Calculated properties

With r2SCAN meta-GGA, we obtain for CoVSiGe (Pmm2, #25) (1/1 superlattice) an average distance from Si to its 4 nearest neighbors of 2.382 angstrom.
With r2SCAN meta-GGA, we obtain for PbSi5 (P21/m) an average distance from Si to its 4 nearest neighbors of 2.430 angstrom.